Computed values

crystal & space group & case & observed & functional & remark & result \\
\hline
MoWSi$_{4}$ & Cmmm & (100) slab, 4.5 Å film & - & r2SCAN & doubtful: it includes the strain energy of another functional's geometry & surface energy 2.29 J/m² \\
Ge$_{2}$SiN$_{4}$ & P2$_{1}$/m & (010) slab, 6.1 Å film & - & HSE06@PBE & - & calculated smallest direct gap 2.504 eV \\
YScInN$_{3}$ & Imm2 & - & - & PBE & doubtful & hole mass (harmonic mean over directions) 0.646 m_e \\
LuScTa$_{2}$O$_{8}$ & P2 & - & - & PBE & - & lattice constant a 4.902 Å; lattice constant b 5.753 Å; lattice constant c 5.181 Å \\
GeSi$_{5}$ & P3m1 & neutral vacancy on the Ge sublattice, 24-atom cell & - & WC & doubtful & net spin moment of the cell 0.207 μB; largest spin moment on one atom 0.068 μB \\
Hf2Al3 & Fdd2 & (100) surface, 9.5 Å film & - & LDA & - & density of states within about 0.2 eV of the Fermi level 0.733 states/eV per atom \\
MoTaTe$_{4}$ & P-6m2 & neutral Mo antisite on the Ta site, 24-atom cell & - & revPBE & doubtful: the cells may differ in a second way, such as a distortion that only some of them made, so their differences needn't come from the stated change & density of states within about 0.4 eV of the Fermi level 0.349 states/eV per atom \\
Ga5AlSb3P3 & Cm & - & - & PBE & - & volume 25.0 Å³ per atom \\
TaSiC$_{2}$ & P3m1 & (11-20) slab, 6.4 Å film & - & PBEsol & - & ionization potential 4.23 eV \\
monoclinic NaOH & P21/m & (010) surface, 6.7 Å film & - & PBE & - & ionization potential 4.05 eV \\
Li$_{2}$CP$_{2}$ & Fmmm & - & - & PBEsol & - & density 1.240 g/cm³; mean distance to the nearest neighbour 2.017 Å; mean distance from P to its nearest neighbour 1.646 Å \\
InGaNAs & R3m & (11-20) slab, 3.8 Å film & - & PET-OMat-S (machine-learned potential) & - & surface energy 0.45 J/m² \\
Sc$_{2}$InAlO$_{6}$ & R3 & neutral vacancy on the In sublattice, 40-atom cell & - & r2SCAN & - & net spin moment of the cell 2.999 μB; largest spin moment on one atom 0.553 μB \\
MoW$_{2}$Fe$_{3}$Ge$_{2}$ & Pmmm & - & - & rSCAN & - & net magnetic moment 0.92 μB per atom \\
rock-salt LiI & - & (110) slab, 4.2 Å film & bulk LiI (Fm-3m): band gap 6.0 eV & HSE06@PBE & - & calculated smallest direct gap 4.660 eV \\
In$_{6}$Te$_{3}$Se$_{2}$S & P3m1 & - & - & PBE+D3(BJ) & - & elastic constant C33 34.45 GPa; elastic constant C44 10.60 GPa; Poisson's ratio (Hill average) 0.270 \\
Cd$_{3}$ZnTeSe$_{3}$ & Amm2 & - & - & PET-OMAD-S+D3(BJ) (machine-learned potential) & - & bulk modulus 56 GPa \\
NiAl$_{4}$ & I4/m & - & - & PBE+D2 & - & calculated band gap 0.00 eV \\
In4AsSb2P & Pm & neutral As vacancy, 32-atom cell & - & PBEsol+D3(BJ) & doubtful & net spin moment of the cell 0.027 μB; largest spin moment on one atom 0.002 μB \\
NiSi$_{2}$ & Fm-3m & Au-for-Ni substitution, 1 in 8 & - & vdW-DF2 & doubtful: it includes the strain energy of another functional's geometry & substitution energy 2.43 eV \\
Ge$_{2}$BiSbTeSe$_{4}$ & Cm & - & - & PBE+rVV10L & doubtful: it includes the strain energy of another functional's geometry & energy of mixing from Ge2BiSbTe5 and Ge2BiSbSe5 in the Cm structure -0.825 meV/atom \\
Zr$_{3}$CN$_{2}$ & Immm & (001) slab, 9.8 Å film & - & PBEsol & - & mean distance to the nearest neighbour 2.218 Å; distance between the film's outermost nuclei 7.913 Å; shortest distance between two atoms 2.170 Å \\
NbW$_{4}$ & R-3m & - & - & PBE & - & density of states within about 0.2 eV of the Fermi level 0.407 states/eV per atom \\
W3AlC2 & P63/mmc & In substituting for Al, 16.7% In & - & LDA & - & lattice constant a 3.039 Å; lattice constant c 18.45 Å; mean distance from the doped site to its 12 nearest neighbours 2.959 Å; change in volume per atom 0.958 % \\